Simulation summary

Within r2SCAN meta-GGA, BaPtAuAs2 (space group No. 129) is found to have a R(450 nm) of 43 %, a R(550 nm) of 43 %, a R(633 nm) of 41 % and a R(650 nm) of 43 %.
Within r2SCAN+U+rVV10, Ca3MnBr2Cl6 (space group C2/m) is found to have an average net Bader charge per Ca atom of 1.59 e, an average net Bader charge per Mn atom of 1.47 e, an average net Bader charge per Br atom of -0.77 e and an average net Bader charge per Cl atom of -0.78 e.
Within r2SCAN meta-GGA, Na5Am3O8 (space group No. 166) is found to have a size of the spin moment per americium atom with spin-orbit interaction included of 4.72 μB and a total spin magnetization with SOC of 15.50 μB per formula unit.
LiBaZr2F11 (space group I4/m) was studied in r2SCAN meta-GGA, where its hole effective mass in the ab plane equals 15 m0 and its hole effective mass along c equals 5.2 m0.
Within r2SCAN+rVV10, Cs2RbPuCl6 (space group No. 14) is found to have a magnetisation μ_0M of 0.16 T.
K3La(PO4)2 (space group P21/m) was studied in r2SCAN meta-GGA, where its elastic constant C11 equals 88.0 GPa, its elastic constant C12 equals 29.4 GPa, its elastic constant C13 equals 35.3 GPa, its elastic constant C22 equals 96.9 GPa, its elastic constant C23 equals 34.4 GPa and its elastic constant C33 equals 130 GPa.
CuAl2Te3I (space group No. 8) was studied in r2SCAN+rVV10, where its per-atom electron population of the occupied Cu(3d) states equals 9.9, its mean energy of the filled copper 3d states measured from the valence band edge equals -1.94 eV, its per-atom electron population of the occupied Al(3p) states equals 1.8, its per-atom electron population of the occupied Te(5s) states equals 1.7, its mean energy of the filled tellurium 5s states measured from the valence band edge equals -11.68 eV and its per-atom electron population of the occupied Te(5p) states equals 4.5.
Within r2SCAN meta-GGA, Mg2Ir2Ge (space group C2/c) is found to have an abs(C_Q) for Ge of 76.8 MHz and a Ge NQR frequency ν_NQR (highest line) of 12.6 MHz.
Within r2SCAN meta-GGA, SbP2O7 (space group No. 14) is found to have a compression modulus of 49 GPa.
La2Rh2Pd4B (space group No. 123) was studied in r2SCAN meta-GGA, where its ħω_p (intraband, unscreened) equals 3.29 eV, its smallest eigenvalue of the unscreened plasma frequency tensor equals 2.43 eV, its lowest bulk plasmon energy equals 11.75 eV, its solar-weighted absorptance of an optically thick sample equals 51 %, its daylight transmittance of a 10 nm film equals 16 % and its bandwidth of hyperbolic dispersion equals 0.00 eV.
Within r2SCAN shifted to the HSE06 gap, GaAlSe2 (space group I4/mcm) is found to have a zero-frequency electronic refractive index of 2.96, a high-frequency relative permittivity of 8.77, a refractive index n (λ = 589 nm) of 3.44, a birefringence Δn at long wavelengths of 0.100, a birefringence (λ = 589 nm) of 0.192 and a direct absorption edge (α = 1 μm⁻¹) of 1.69 eV.
KLaUS4 (space group No. 74) was studied in r2SCAN+rVV10, where its ⟨V_Bader⟩(K) equals 22.7 Å3, its ⟨V_Bader⟩(La) equals 22.2 Å3, its ⟨V_Bader⟩(U) equals 20.4 Å3 and its ⟨V_Bader⟩(S) equals 36.8 Å3.